DFT results

YAgBi22Al8O48 (space group Pm) was studied in r²SCANh, where its calculated energy gap including spin-orbit interaction equals 1.65 eV, its crystal density equals 8.06 g/cm^3 and its energy relative to competing phases equals 100 meV per atom.

Li5PbGa3F18 (space group P321) was studied in DFT-HSE06, where its calculated energy gap including spin-orbit interaction equals 4.36 eV.

Cu12Ga5Al7S24 (space group P1) was studied in DFT-HSE06, where its calculated energy gap including spin-orbit interaction equals 2.78 eV.

Ag4Zn7Al4GeTe16 (space group P-4) was studied in HSEsol, where its calculated energy gap including spin-orbit interaction equals 0.93 eV, its crystal density equals 5.50 g/cm^3 and its energy relative to competing phases equals 36 meV per atom.

Within DFT-HSE06, Pb15Zr16O45(TeO3) (space group P1) is found to have a calculated energy gap including spin-orbit interaction of 2.12 eV, a crystal density of 7.79 g/cm^3 and an energy relative to competing phases of 73 meV per atom.

Within DFT-HSE06, LiCu4Cd10Ga5S20 (space group I-4) is found to have a calculated energy gap including spin-orbit interaction of 1.93 eV.

Within DFT-HSE06, LiCa6LaTi8O24 (space group Pm) is found to have a calculated energy gap including spin-orbit interaction of 3.96 eV.

Within r²SCANh, W8Sb16O47S (space group P1) is found to have a calculated energy gap including spin-orbit interaction of 2.16 eV and an energy relative to competing phases of 14 meV per atom.

Within DFT-HSE06, Ru11TcO47Br (space group P1) is found to have a calculated energy gap including spin-orbit interaction of 2.78 eV.

Within DFT-HSE06, Pb2Hf2Ge11O30 (space group C2/m) is found to have a calculated energy gap including spin-orbit interaction of 2.69 eV.

Within DFT-HSE06, Li4Ho3ScTe8 (space group R-3m) (remark: 4f levels left out) is found to have a calculated energy gap including spin-orbit interaction of 1.14 eV.

Within DFT-HSE06, Na9TlCl10 (space group Cmmm) is found to have a calculated energy gap including spin-orbit interaction of 2.78 eV.

PbNi2Re2TeO14 (space group P3) was studied in r²SCAN+U+rVV10, where its calculated energy gap including spin-orbit interaction equals 2.51 eV.

Within DFT-HSE06, PbY8Sc7O16(O2)8 (space group Pm) is found to have a calculated energy gap including spin-orbit interaction of 1.96 eV.

Sr3Hg9TeS11 (space group P1) was studied in DFT-HSE06, where its calculated energy gap including spin-orbit interaction equals 2.23 eV.

Within DFT-HSE06, Pr8RhV4O20(AsO4)3 (space group I-42m) (remark: 4f levels left out) is found to have a calculated energy gap including spin-orbit interaction of 2.35 eV.

Ba6Bi6ICl29 (space group C2) was studied in HSEsol, where its calculated energy gap including spin-orbit interaction equals 2.34 eV, its crystal density equals 3.47 g/cm^3 and its energy relative to competing phases equals 87 meV per atom.

Within DFT-HSE06, Ra2Ba2O(O2)3 (space group Pmma) is found to have a calculated energy gap including spin-orbit interaction of 3.26 eV and an energy relative to competing phases of 26 meV per atom.

Within DFT-HSE06, Au17InAl18S36 (space group Amm2) is found to have a calculated energy gap including spin-orbit interaction of 1.06 eV, a crystal density of 6.02 g/cm^3 and an energy relative to competing phases of 15 meV per atom.

Within r²SCANh, In15SnSi7O36(PO4) (space group Pm) is found to have a calculated energy gap including spin-orbit interaction of 1.59 eV, a crystal density of 4.90 g/cm^3 and an energy relative to competing phases of 97 meV per atom.

Cs4Ni2Te5S (space group P1) (gap: HSE06, wavelength: 589, thickness: 500) was studied in HSE06 (with r²SCAN's spin-orbit coupling added), where its calculated energy gap including spin-orbit interaction equals 1.55 eV and its calculated Eg^dir − Eg (with SOC) equals 0.02 eV.

Mg6Cd2InSe9 (space group P1) was studied in HSEsol, where its calculated energy gap including spin-orbit interaction equals 1.39 eV, its crystal density equals 4.16 g/cm^3 and its energy relative to competing phases equals 69 meV per atom.

Within DFT-HSE06, Ba8V15TcO40(SeO3)8 (space group Pm) is found to have a calculated energy gap including spin-orbit interaction of 1.71 eV.

Rb10K9In(N3)20 (space group P1) was studied in DFT-HSE06, where its calculated energy gap including spin-orbit interaction equals 4.51 eV.

Be8Ge8BiP15 (space group P1) was studied in r²SCANh, where its calculated energy gap including spin-orbit interaction equals 1.00 eV and its energy relative to competing phases equals 40 meV per atom.

Sr15SnW8O40 (space group P1) was studied in r²SCANh, where its calculated energy gap including spin-orbit interaction equals 3.39 eV and its energy relative to competing phases equals 28 meV per atom.

Ga10SbP9 (space group Cm) was studied in DFT-HSE06, where its calculated energy gap including spin-orbit interaction equals 1.30 eV.

Within DFT-HSE06, Na3AgMg4(PO4)4·4H2O (space group P1) is found to have a calculated energy gap including spin-orbit interaction of 5.02 eV, a crystal density of 2.78 g/cm^3 and an energy relative to competing phases of 13 meV per atom.

In8Ga7Al16IrO48 (space group P1) was studied in DFT-HSE06, where its calculated energy gap including spin-orbit interaction equals 2.01 eV, its crystal density equals 5.06 g/cm^3 and its energy relative to competing phases equals 111 meV per atom.

Within DFT-HSE06, BiNb6O10(AsO4)5 (space group P-4) is found to have a calculated energy gap including spin-orbit interaction of 2.97 eV.

Within DFT-HSE06, Nb11Mo6ReO48 (space group P1) is found to have a calculated energy gap including spin-orbit interaction of 1.23 eV, a crystal density of 4.61 g/cm^3 and an energy relative to competing phases of 21 meV per atom.

Zn8Be8Ge15RuN32 (space group P-4) was studied in B3LYP, where its calculated energy gap including spin-orbit interaction equals 2.44 eV, its crystal density equals 5.50 g/cm^3 and its energy relative to competing phases equals 80 meV per atom.